Calculated properties

According to r²SCAN+rVV10, Cmc21 Rb2S3(100) on Pn-3m Cu2O(110) has a shortest film–substrate distance of 2.09 Å.

According to r²SCAN+rVV10, Pm-3m BaMoO3(100) on I-43m Li3NbO4(100) has a shortest film–substrate distance of 2.04 Å and a potential step due to the interface dipole of -0.08 eV.

According to r²SCAN+rVV10, tetragonal Mo2B(101) on rhombohedral MoS2(0001) has a shortest film–substrate distance of 2.36 Å and a potential step due to the interface dipole of -0.74 eV.

At the r²SCAN+rVV10 level, tetragonal TaNi2(001) on SiO2(001) (I-42d) shows a shortest film–substrate distance of 1.90 Å and a potential step due to the interface dipole of -3.91 eV.

At the r²SCAN+rVV10 level, TaN(10-10) (P-62m) on monoclinic InGa3N4(010) [wurtzite (11-20)] shows a shortest film–substrate distance of 2.05 Å and a potential step due to the interface dipole of 0.77 eV.

At the r²SCAN+rVV10 level, tetragonal Mn2Au(001) on tetragonal Y2Ge2O7(001) shows a shortest film–substrate distance of 1.84 Å.

At the r²SCAN+rVV10 level, hexagonal ScB2(10-11) on rhombohedral RbDyO2(0001) shows a shortest film–substrate distance of 3.50 Å and a potential step due to the interface dipole of 2.32 eV.

According to r²SCAN+rVV10, cubic Cu3Au(111) on rhombohedral CaCO3(0001) has a shortest film–substrate distance of 2.22 Å and a potential step due to the interface dipole of 0.62 eV.